Computed values

We ran r2SCAN ΔSCF on r2SCAN+rVV10 geometries on a surface Zn atom (bonded to 3 O, and to N of the adsorbate; 1.2 Å below the adsorbate-free surface's top heavy atom; one of 2 alike) beside the adsorbed product of the step OH* + NH3 → NH2* + H2O on hydroxylated wurtzite ZnO(0001) with a bridging OH density of 5.6 × 10¹⁴ cm⁻² (0.92 nm⁻² coverage) (remark: the slab has an unscreened polarization field; the slab's own field lowers the top's lines by roughly 0.2 eV against the substrate's; its calibration, in a metal, may not carry over; the product may have lower forms) and found that its Zn 2p3/2 core ionization energy (relative to the vacuum level of the surface with no adsorbate, calibrated using one experimental peak) is 1024.19 eV. We ran r2SCAN+rVV10 on the reaction Nb-O + NH3 → Nb-NH2 + H-O of one molecule with one Nb-O bond in Nb2O5 with an amorphous structure (on average for 3 bonds taken as representative) (remark: barely checked against measurements; a learned potential made the glass; probably about 0.2 eV too low, to judge by coupled cluster on molecules; the search is unsure in glasses with a metal; at some sites the attacked bond doesn't fully break) and found that its barrier height ΔE‡ relative to the infinitely separated molecule and glass is 1.47 eV.